crystal & space group & method & volume [Å³ per atom] \\
\hline
rhombohedral Al4IrPd2Sr & R-3m & r2SCAN meta-GGA & 18.8 \\